| formula | symmetry | system | lab value | functional | remark | surface energy [J m-2] |
|---|---|---|---|---|---|---|
| PtCuAl4(001) surface | #12 | slab thickness = 14.1 Å | - | SG4 | doubtful: it includes the strain energy of another functional's geometry | 1.97 |
| La3In2Ga2(010) surface | #12 | slab thickness = 10.4 Å | - | PET-OMAD-S (machine-learned potential) | - | 0.81 |
| La3Ti2N6(101) surface | #139 | slab thickness = 11.6 Å | - | hybrid DFT (HSE06) | doubtful: it includes the strain energy of another functional's geometry | 1.22 |
| BaMg2FeH8(10-10) surface | #164 | slab thickness = 7.8 Å | - | PET-OMat-S (machine-learned potential) | - | 0.42 |
| MoSi2-type Au2Al(101) surface | #139 | slab thickness = 9.3 Å | - | DFT (r2SCAN) | - | 1.19 |
| V5Si(010) surface | #65 | slab thickness = 12.2 Å | - | DFT (r2SCAN) | - | 3.10 |
| Sc2Te3 | R-3c | (10-11) surface, 8.9 Å film | - | DFT (PBEsol) | - | 0.75 |
| bcc Ta(311) surface | - | slab thickness = 4.5 Å | Ta (Im-3m): mean surface energy = 2.5 J/m² (solid-vapor, at the melting point) | vdW-DF2 | doubtful: it includes the strain energy of another functional's geometry | 2.33 |
| Cs5CuSb2(11-20) surface | #166 | slab thickness = 9.5 Å | - | DFT (LDA) | doubtful: it includes the strain energy of another functional's geometry | 0.31 |
| Ba3Si2As4(001) surface | #15 | slab thickness = 6.5 Å | - | DFT (r2SCAN) | - | 0.38 |
| TiIr2(010) surface | #65 | slab thickness = 5.9 Å | - | SCAN+rVV10 | doubtful: it includes the strain energy of another functional's geometry | 3.62 |
| CaPtH4(100) surface | #71 | slab thickness = 9.6 Å | - | hybrid DFT (HSE06) | - | 0.56 |
| BaNi2Ge | R-3m | (11-20) surface, 4.1 Å film | - | DFT (r2SCAN) | - | 1.02 |
| GaAlS3(010) surface | #62 | slab thickness = 7.1 Å | - | DFT (PBEsol) | - | 0.55 |
| MgLa2Co2(010) surface | #71 | slab thickness = 8.6 Å | - | MACE-MPA-0 (machine-learned potential) | - | 0.81 |
| V2Pd3(001) surface | #63 | slab thickness = 8.7 Å | - | DFT (PBEsol) | - | 1.95 |
| MoRu6Al5 | Immm | (001) surface, 19.0 Å film | - | hybrid DFT (HSE06) | doubtful: it includes the strain energy of another functional's geometry | 2.48 |
| InGa2As3(100) surface | #5 | slab thickness = 12.3 Å | - | hybrid DFT (HSE06) | - | 0.60 |
| Au4In2SnSb(100) surface | #139 | slab thickness = 11.2 Å | - | MACE-MPA-0 (machine-learned potential) | - | 0.32 |
| Y3Au5(10-10) surface | #189 | slab thickness = 18.9 Å | - | r²SCAN+SOC | doubtful: it includes the strain energy of another functional's geometry | 1.35 |
| KNaPdSe2(110) surface | #36 | slab thickness = 10.7 Å | - | DFT (r2SCAN) | doubtful: it includes the strain energy of another functional's geometry | 0.84 |
| IrPd8 | I4/mmm | (001) surface, 7.7 Å film | - | DFT (r2SCAN) | - | 1.81 |
| HfPtSi2(010) surface | #31 | slab thickness = 11.4 Å | - | DFT (PBEsol) | - | 1.99 |
| MnFe2Co(11-20) surface | #187 | slab thickness = 6.1 Å | - | vdW-DF-C09 | doubtful: it includes the strain energy of another functional's geometry | 3.76 |
| Zr2RhAu6(010) surface | #12 | slab thickness = 5.8 Å | - | DFT (PBEsol) | - | 1.75 |
| Mg3La3Ir2Au(10-10) surface | #189 | slab thickness = 13.1 Å | - | HISS | doubtful: it includes the strain energy of another functional's geometry | 0.88 |
| Pd2Ni6N(111) surface | #225 | slab thickness = 4.2 Å | - | BLYP | doubtful: it includes the strain energy of another functional's geometry | 1.36 |
| CsCuBr3 | I4/mmm | (100) surface, 14.6 Å film | - | DFT (LDA) | - | 0.32 |
| YIrPtSi2(100) surface | #129 | slab thickness = 10.2 Å | - | r²SCAN+D3(BJ)-ATM | doubtful: it includes the strain energy of another functional's geometry | 2.05 |
| Hf3Au2CuAl3(10-10) surface | #189 | slab thickness = 11.6 Å | - | hybrid DFT (HSE06) | doubtful: it includes the strain energy of another functional's geometry | 2.05 |
| NaTaN2(110) surface | #122 | slab thickness = 3.8 Å | - | PET-MAD-S 1.6 (machine-learned potential) | - | 1.92 |
| ordered Cd0.75Zn0.25S0.25Te0.75(11-20) surface | #160 | slab thickness = 11.0 Å | - | DFT (r2SCAN) | - | 0.26 |